| Formula | Case | Theory | Remark | Result |
|---|---|---|---|---|
| thermal ALD Ru on Ru(0001), pulse sequence RuCl4 → NH3 → H2 | doses: 10 Pa for 2 s then 100 Pa for 10 s then 100 Pa for 10 s, with 5 s purges | a mean-field microkinetic model on r2SCAN+rVV10//rev-vdW-DF2 (worse than guessing on published processes) | this model missed its lab check; the precursor may be bound too weakly, as this method favours another spin; no growth of Ru; that may be false, as this functional puts deposition too far uphill | net growth per cycle (GPC) of Ru at 100 °C 0.00 atoms/nm² |
| thermal ALD growth of RuSi by alternating exposure of Ru/Si-terminated CsCl-type RuSi(110) to RuF5 and then Si3H8 | doses: 10 Pa for 2 s then 100 Pa for 10 s, with 5 s purges | a mean-field microkinetic model on RPBE//rev-vdW-DF2 (worse than guessing on published processes) | this model missed its lab check; saturation is unsure, as dense layers rebuild the surface; no growth of RuSi; that may be false, as this functional puts deposition too far uphill | net growth per cycle (GPC) of Ru at 100 °C 0.00 atoms/nm²; net growth per cycle (GPC) of Si at 100 °C 0.00 atoms/nm² |